Calculated properties

According to r2SCAN+rVV10, bulk body-centred tetragonal (P42/mnm) AlN (remark: not checked against measurements) has a volume per cation of 21.53 Å³ and an excess energy over wurtzite bulk (P63mc) of 71.5 meV per cation.
According to r2SCAN+rVV10, bulk cubic (Fm-3m) HfO2 (remark: not checked against measurements) has a volume per cation of 32.00 Å³ and an E − E(bulk monoclinic P21/c) of 203.1 meV per cation.